DFT results

r2SCAN+rVV10 gives yttrium-doped wurtzite GaN (33.3% of cation sites) ((0001) film, equibiaxial strain -3%, one SQS realization, cell contents Ga32Y16N48) (remark: not checked against measurements) a static dielectric tensor component ε11 = ε22 at constant strain (3 ∥ c) of 11.60 and a static relative permittivity εr along c at constant strain of 13.32.
DFT (PBEsol) predicts that Be-Ti co-doped wurtzite AlN with 12.5% Be and 12.5% Ti on the cation sites (0 GPa, Al36Be6Ti6N48 quasirandom supercell, single configuration) has a static dielectric tensor component ε11 = ε22 at constant strain (3 ∥ c) of 10.07 and a static relative permittivity εr along c at constant strain of 13.84.
DFT-LDA gives gallium-doped wurtzite Al0.75Sc0.25N (33.3% of cation sites) (0 GPa, Al20Ga16Sc12N48 quasirandom supercell, single configuration) a static dielectric tensor component ε11 = ε22 at constant strain (3 ∥ c) of 9.97 and a static relative permittivity εr along c at constant strain of 12.46.
r2SCAN+rVV10 gives wurtzite Al0.75Sc0.25N with Ga on 8.33% of the cation sites ((0001) film at -3% biaxial strain, one quasi-random Al32Sc12Ga4N48 cell) (remark: not checked against measurements) a static dielectric tensor component ε11 = ε22 at constant strain (3 ∥ c) of 8.91 and a static relative permittivity εr along c at constant strain of 10.64.
DFT-LDA predicts that Ca-Sn co-doped wurtzite AlN with 12.5% Ca and 12.5% Sn on the cation sites (0 GPa, Al36Ca6Sn6N48 quasirandom supercell, single configuration) has a static dielectric tensor component ε11 = ε22 at constant strain (3 ∥ c) of 9.48 and a static relative permittivity εr along c at constant strain of 11.04.
DFT-LDA predicts that wurtzite AlN with Zn on 6.25% of the cation sites and Mo on 2.08% of the cation sites (stress-free, one quasi-random Al44Zn3MoN48 cell) has a static dielectric tensor component ε11 = ε22 at constant strain (3 ∥ c) of 8.74 and a static relative permittivity εr along c at constant strain of 10.93.
DFT-LDA gives lanthanum-doped wurtzite Al0.75Sc0.25N (8.33% of cation sites) ((0001) film, equibiaxial strain -2%, one SQS realization, cell contents Al32Sc12La4N48) (remark: not checked against measurements) a static dielectric tensor component ε11 = ε22 at constant strain (3 ∥ c) of 11.24 and a static relative permittivity εr along c at constant strain of 14.64.
DFT-LDA predicts that gallium-doped wurtzite Al0.67Sc0.33N (8.33% of cation sites) ((0001) film, equibiaxial strain -1%, one SQS realization, cell contents Al28Sc16Ga4N48) (remark: not checked against measurements) has a static dielectric tensor component ε11 = ε22 at constant strain (3 ∥ c) of 9.85 and a static relative permittivity εr along c at constant strain of 12.95.